{"compound": "a free-standing (101) film of 4 cation layers cut from anatase (I41/amd) TiO2", "system": "bare", "method": "LDA on r²SCAN+rVV10 geometries", "remark": "not checked against measurements", "surface energy (mean of both faces) [J/m2]": 0.78, "abs(E_vac(top face) − E_vac(bottom face)) [eV]": 0.00}
{"compound": "substrate-free ZrO₂ film with a thickness of 8 cation layers, cut parallel to the (110) plane of the polar Pca21 crystal", "system": "polarization along c, H₂O adsorbed on both sides, 1 per side per 37 Å² surface cell", "method": "r²SCAN+rVV10", "remark": "this method missed its lab check", "surface energy (mean of both faces, relative to the crystal and free H2O at 0 K) [J/m2]": 0.94, "reaction energy per H₂O taken up by the bare film (negative if exothermic) [eV]": -2.194}
{"compound": "a free-standing (010) film of 6 cation layers cut from monoclinic (P21/c) Hf0.5Zr0.5O2", "system": "Hf and Zr in alternate planes, with 1 HF taken up on each face per 27 Å² cell", "method": "PBEsol on r²SCAN+rVV10 geometries", "remark": "not checked against measurements", "surface energy (mean of both faces, relative to the crystal and free HF at 0 K) [J/m2]": 0.31, "E_form from bulk monoclinic P21/c and free molecular HF at 0 K [meV per cation]": 86.2, "reaction energy per HF taken up by the bare film (negative if exothermic) [eV]": -1.797}
{"compound": "free-standing HfO₂ slab (parent phase: tetragonal P42/nmc, orientation: (101), cation layers: 10)", "system": "indices in the a, b, c = 3.6, 3.6, 5.2 Å setting, adsorbate-free", "method": "LDA on r²SCAN+rVV10 geometries", "remark": "not checked against measurements", "surface energy (mean of both faces) [J/m2]": 1.48, "energy above the bulk monoclinic (P21/c) polymorph [meV per cation]": 320.5, "parent-crystal ΔE vs. bulk monoclinic (P21/c) [meV per cation]": 114.6, "abs(E_vac(top face) − E_vac(bottom face)) [eV]": 0.00}
{"compound": "a free-standing (11-20) film of 10 cation layers cut from wurtzite (P63mc) ZnO", "system": "with 1 × (3 O replaced by 2 N) on each face per 29 Å² cell", "method": "r²SCAN on r²SCAN+rVV10 geometries", "remark": "not checked against measurements", "surface energy (mean of both faces, relative to the crystal and free NH3 and H2O at 0 K) [J/m2]": 3.75, "energy relative to the bulk wurtzite (P63mc) phase and free NH3 and H2O at 0 K [meV per cation]": 680.3, "formation energy from the clean slab per 2 N substituted for 3 O (NH₃ consumed, H₂O released, negative if exothermic) [eV]": 4.687, "abs(E_vac(top face) − E_vac(bottom face)) [eV]": 0.01}
{"compound": "unsupported (110) nanosheet of 10 cation layers taken from cubic rock-salt MgO (Fm-3m)", "system": "2×2 supercell, 7 H₂O adsorbed on each surface per 50 Å² cell", "method": "one-shot HSE06 on r²SCAN+rVV10 orbitals and geometries", "remark": "the same calculation in r2SCAN+rVV10 missed its lab check", "surface energy (mean of both faces, relative to the crystal and free H2O at 0 K) [J/m2]": -0.81, "reaction energy per H₂O taken up by the bare film (negative if exothermic) [eV]": -1.423}
{"compound": "unsupported (110) nanosheet of 3 cation layers taken from cubic rock-salt AlN (Fm-3m)", "system": "adsorbate-free", "method": "PBEsol on r²SCAN+rVV10 geometries", "remark": "not checked against measurements; unsure, as the film's gap is nearly or fully closed in r2SCAN+rVV10", "surface energy (mean of both faces) [J/m2]": 3.73, "energy above the bulk wurtzite phase (P63mc) [meV per cation]": 1990.0, "abs(E_vac(top face) − E_vac(bottom face)) [eV]": 0.00}
{"compound": "RhSi", "space_group": "Pnma", "system": "(011) surface, outer planes as cut: Si2/Rh2/Rh2/Si2 at depths of 0.0/0.7/1.0/1.7 Å, axes: 5.6 × 3.1 × 6.4 Å", "method": "r²SCAN+rVV10//rev-vdW-DF2", "remark": "not checked against measurements", "surface energy [J/m2]": 1.87}
{"compound": "freestanding (110)-oriented cubic fluorite CeO₂ (Fm-3m) film 8 cation layers thick", "system": "biaxially strained by -2%, no adsorbates", "method": "LDA on r²SCAN+rVV10 geometries", "remark": "not checked against measurements", "surface energy (mean of both faces, relative to the equally strained crystal) [J/m2]": 1.33, "energy relative to the bulk cubic (fluorite, Fm-3m) phase without strain [meV per cation]": 414.0, "energy of the equally strained crystal that it was cut from relative to the bulk cubic (fluorite, Fm-3m) phase without strain [meV per cation]": -2.7, "abs(E_vac(top face) − E_vac(bottom face)) [eV]": 0.00}
{"compound": "Ni2Si", "space_group": "Pnma", "system": "(111) surface, outer planes as cut: Ni2/Si/Si/Ni at depths of 0.0/0.2/0.4/1.0 Å, axes: 5.0 × 3.7 × 7.0 Å", "method": "RPBE//rev-vdW-DF2", "remark": "not checked against measurements", "surface energy (at mid-range chemical potentials) [J/m2]": 1.86}
{"compound": "CoSi2", "system": "(132) surface, fluorite structure, unreconstructed, terrace ending in a whole Si-Co-Si layer, vicinal to (111), third lowest-energy edge termination in PBEsol at midway chemical potentials, whose least coordinated atom is Co with 4 neighbours, with 1 fewer Si atom per period than the crystal and its terraces would have", "method": "RPBE on rescaled PBEsol geometries", "remark": "not checked against measurements", "surface energy (chemical potentials midway between the pure elements' limits) [J/m2]": 1.75}
{"compound": "NiAl", "space_group": "Pm-3m", "system": "(3 -1 1) surface, unreconstructed, vicinal to Al-ended (100), second lowest-energy edge termination in PBEsol at midway chemical potentials, whose least coordinated atom is Al with 6 neighbours, stoichiometric", "method": "RPBE on rescaled PBEsol geometries", "remark": "not checked against measurements", "surface energy (chemical potentials midway between the pure elements' limits) [J/m2]": 1.92}
{"compound": "ruthenium monoaluminide (RuAl)", "space_group": "Pm-3m", "system": "(201) surface plane, unreconstructed, vicinal to Al-ended (100), second lowest-energy edge termination in PBEsol at midway chemical potentials, whose least coordinated atom is Al with 8 neighbours, with 0.5 fewer Al atoms per period than the crystal and its terraces would have", "method": "RPBE on rescaled PBEsol geometries", "remark": "not checked against measurements", "surface energy (chemical potentials midway between the pure elements' limits) [J/m2]": 1.79}
{"compound": "PtSi", "space_group": "Pnma", "system": "(102) surface, outer planes as cut: Pt/Si/Pt/Pt at depths of 0.0/0.1/0.7/1.3 Å, axes: 5.7 × 3.6 × 6.0 Å", "method": "RPBE//rev-vdW-DF2", "remark": "not checked against measurements", "surface energy (at mid-range chemical potentials) [J/m2]": 1.76}
{"compound": "tungsten silicide (WSi₂)", "system": "(1 1 -1) free surface, C11b structure, unreconstructed, vicinal to (110), lowest-energy edge termination in PBEsol at midway chemical potentials, whose least coordinated atom is Si with 5 neighbours, with 1 more Si atom per period than the crystal and its terraces would have", "method": "RPBE on rescaled PBEsol geometries", "remark": "not checked against measurements", "surface energy (chemical potentials midway between the pure elements' limits) [J/m2]": 2.00}
{"compound": "CuAl intermetallic", "space_group": "C2/m", "system": "(100) surface plane, outer planes as cut: Cu/Al/Al/Cu at depths of 0.0/0.9/1.2/1.3 Å, axes: 12.1 × 4.1 × 6.9 Å", "method": "optB88-vdW//rev-vdW-DF2", "remark": "not checked against measurements", "surface energy [J/m2]": 1.62}
{"compound": "pentamolybdenum trisilicide (Mo₅Si₃)", "space_group": "I4/mcm", "system": "(100) surface plane, outer planes as cut: Mo2/Mo2/Si2/Mo2 at depths of 0.0/0.5/1.0/1.9 Å, axes: 9.7 × 9.7 × 4.9 Å", "method": "RPBE//rev-vdW-DF2", "remark": "not checked against measurements", "surface energy (at mid-range chemical potentials) [J/m2]": 2.84}
{"compound": "a free-standing (11-20) film of 16 cation layers cut from wurtzite (P63mc) GaN", "system": "bare", "method": "one-shot HSE06 on r²SCAN+rVV10 orbitals and geometries", "remark": "not checked against measurements", "surface energy (mean of both faces) [J/m2]": 1.87, "energy above the bulk wurtzite phase (P63mc) [meV per cation]": 209.1}